Computed values

compound, symmetry, case, method, remark, substitution energy E_sub [eV]
Al3WHf2, No. 166, "Sn-for-Al substitution, 1/12 substitution", HSE06, -, 0.84
ordered W0.5Mo0.5S0.5Se1.5, -, "Nb-for-W substitution in a sheet, 1/6 substitution", HSE06, -, -0.77
A15 AuNb3, -, "As-for-Nb substitution, 1/24 substitution", SOGGA11, doubtful: it includes the strain energy of another functional's geometry, -0.16
YCo4Al, P-6m2, "Ni substituting for Co (6-fold site), 1 in 24", MACE-MPA-0 (machine-learned potential), -, -0.17
Pt2IrLa3, No. 12, "Ag-for-Pt substitution (site 2 of 2), 1/12 substitution", r2SCAN, doubtful, 2.24
SnGeSi10, No. 156, "C-for-Si substitution (site 9 of 10), 1/40 substitution", r2SCAN, -, 2.25
Ru3Sn7, Im-3m, "Cd substituting for Ru, 1 in 12", HSE06, doubtful: it includes the strain energy of another functional's geometry, 1.15
CuAsSe, No. 62, "Si-for-As substitution, 1/8 substitution", PBEsol, -, -0.20